First-principles data

beta-gallium oxide, Hf at the Ga position paired with Ca at the Ga position, lowest-energy configuration for each charge state
functional: DD-r²SCAN
remark: not checked against measurements
relaxation volume of the defect with charge 0: 20.5 Å^3
dE_f/dε for biaxial strain in the (001) plane, tension positive, q = 0: -366 meV/%
∂E_form/∂ε for [100] uniaxial loading with free lateral relaxation, tensile strain positive, charge 0: -78 meV/%

3C-silicon carbide (F-43m), interstitial vanadium, minimum-energy geometry along the jump path
functional: HSE06
remark: a rival form or path lies close; not checked against measurements
ΔV_rel (q = +2, EF = EV): 13.9 Å^3
charge-state +2 relaxation volume, Fermi level pinned to the conduction band edge: 13.1 Å^3

BN (F-43m), C on N's site next to Mg on B's site, in its lowest form at each charge
functional: DD-r²SCAN
remark: not checked against measurements
ΔV_rel (q = +1, EF = EV): 11.7 Å^3
charge-state +1 relaxation volume, Fermi level pinned to the conduction band edge: 12.3 Å^3
min. slope of formation energy vs. (001) biaxial tensile strain across orientational variants of the defect, q = +1, EF = VBM: -571 meV/%
largest (most positive) strain derivative of the formation energy among defect orientations, (001) biaxial tension, charge state +1, Fermi level at the valence band maximum: -307 meV/%
minimum ∂E_form/∂ε over orientations, uniaxial tension along [110] with lateral relaxation, charge state +1, Fermi level at Ev: -336 meV/%
formation energy change per unit tensile strain under [110] uniaxial stress, highest value over orientations, q = +1, EF at the valence band maximum: -101 meV/%

diamond cubic Si (Fd-3m), Sb on Si's site next to Se on Si's site, in its lowest form at each charge
functional: DD-r²SCAN
ΔV_rel (q = +1, EF = EV): 16.1 Å^3
charge-state +1 relaxation volume, Fermi level pinned to the conduction band edge: 13.4 Å^3
rate of change of the formation energy with equibiaxial tensile strain in (001), charge +1, Fermi level at the top of the valence band: -126 meV/%
minimum ∂E_form/∂ε over orientations, uniaxial tension along [110] with lateral relaxation, charge state +1, Fermi level at Ev: -98 meV/%
formation energy change per unit tensile strain under [110] uniaxial stress, highest value over orientations, q = +1, EF at the valence band maximum: -21 meV/%